When 1L-PtTe2/1L-HgI2 is calculated with r2SCAN+rVV10, the binding energy between the layers is 10.8 meV/Å², the vertical distance between the layers is 3.71 Å and the interfacial dipole is -0.0834 eV. We ran r2SCAN+rVV10 on 1L-GaS/1L-HfSe3 and found that its binding energy between the layers is 14.5 meV/Å², its vertical distance between the layers is 3.54 Å and its interfacial dipole is 0.00519 eV. When ScOBr on In2Se3-tet is calculated with r2SCAN+rVV10, the binding energy between the layers is 9.86 meV/Å², the vertical distance between the layers is 3.52 Å and the interfacial dipole is -0.0503 eV. We ran r2SCAN+rVV10 on CdBr2 on HfNI and found that its binding energy between the layers is 11.9 meV/Å², its vertical distance between the layers is 3.66 Å and its interfacial dipole is -0.00763 eV. We ran r2SCAN+rVV10 on 1L-CdPSe3/1L-ZrNCl and found that its binding energy between the layers is 12.1 meV/Å², its vertical distance between the layers is 3.45 Å and its interfacial dipole is 0.0383 eV. We ran r2SCAN+rVV10 on 1L-InOBr/1L-ZrNBr and found that its binding energy between the layers is 11.1 meV/Å², its vertical distance between the layers is 3.43 Å and its interfacial dipole is 0.00314 eV. When 1L-HfSe3/1L-InSe is calculated with r2SCAN+rVV10, the binding energy between the layers is 14.1 meV/Å², the vertical distance between the layers is 3.51 Å and the interfacial dipole is -0.0309 eV. We ran r2SCAN+rVV10 on 1L-MoSeTe/1L-PtSSe and found that its binding energy between the layers is 16.0 meV/Å², its vertical distance between the layers is 3.69 Å and its interfacial dipole is -0.139 eV.